crystal & symmetry & functional & remark & result \\
\hline
Y2HfTiN2O4 & C2 & r2SCAN & - & formation energy -3.02 eV atom⁻¹ \\
CaGa₂N₃PSi & Cm, No. 8 & r2SCAN+D4 & - & electron effective mass 0.25 m_0 \\
Y2IrAuC & P4/mmm & r2SCAN+SOC & - & average volume per atom 19.2 Å^3/atom \\
Se₂Zr & P6₃/mmc, No. 194 & GFN1-xTB (tight binding) & doubtful: it relaxed to a cell whose proportions differ from the given one's by over 8% & average volume per atom 23.9 Å^3/atom \\